crystal, space group, method, total magnetic moment per atom [Bohr magnetons per atom]
NbIrSi, "F-43m, #216", r2SCAN, 0.00
Li₅ZnSnSb, "P-6m2, #187", r2SCAN+rVV10, 0.00
Mn2Bi3, Ibam, r2SCAN, 1.41
Y₂SiS, "R-3m, #166", r2SCAN+rVV10, 0.00
EuAgP, "P6₃/mmc, #194", PBE, 2.33
NiCrS2, R3m, r2SCAN, 0.52
Tl₂Cu₂HfO₄, "C2/m, #12", r2SCAN+rVV10, 0.00
Tl4BrCl3, Pmmm, r2SCAN+rVV10, 0.00
La₂CuAuGa₄, "Amm2, #38", r2SCAN, 0.00
Hf5V2O13, Cm, PBE, 0.01
AgCuB₂S₄, "I-4, #82", r2SCAN, 0.00
IrIn₂, "Fm-3m, #225", r2SCAN, 0.00